Formula & Space group & Case & Functional & Result \\
\hline
RuHCl6 & C2/m & at 2 GPa & v2-sregTM & net moment 0.00 μB/atom \\
ZrRuNiZn & F-43m & - & LDA & density of states within about 0.2 eV of the Fermi level 0.304 states/eV per atom; mean Fermi velocity 3.735 10⁵ m/s \\